Simulation summary

Compound, Space group, System, Theory, Result
RuCu2, "P-3m1, #164", at the lattice parameters of NiCu2, WC, N(E) within ~0.2 eV of EF 0.748 states/eV per atom; ⟨vF⟩ 4.814 10⁵ m/s
Mo7Ru, "Im-3m, #229", -, PBEsol, N(E) within ~0.2 eV of EF 1.018 states/eV per atom; G_VRH 112.8 GPa; Young's modulus E in the Hill approximation 298.9 GPa; elastic modulus C11 443.1 GPa; elastic modulus C12 204.5 GPa; elastic modulus C44 108.7 GPa
Ti2MnIr2NiAl2, "P-4m2, #115", -, BLYP, N(E) within ~0.2 eV of EF 0.419 states/eV per atom
Hf3Ge2, "P4/mbm, #127", -, optB88-vdW, N(E) within ~0.2 eV of EF 0.735 states/eV per atom
NpAsS, "P4/nmm, #129", -, LDA, N(E) within ~0.2 eV of EF 1.794 states/eV per atom; spin polarisation in the vicinity of the Fermi level 86.85 %; maximum site-projected spin moment 3.135 μ_B
Fe7Pd, "Pmmm, #47", -, HSE06, N(E) within ~0.2 eV of EF 0.362 states/eV per atom; spin polarisation in the vicinity of the Fermi level -43.33 %; maximum site-projected spin moment 3.248 μ_B
MoCo2Al, "Fm-3m, #225", -, TM, N(E) within ~0.2 eV of EF 0.642 states/eV per atom; ⟨vF⟩ 2.871 10⁵ m/s; spin polarisation in the vicinity of the Fermi level 86.23 %; maximum site-projected spin moment 1.231 μ_B
Cu6InSn, "P-6m2, #187", +1.5% (0001) biaxial strain, LDA (VWN), N(E) within ~0.2 eV of EF 0.312 states/eV per atom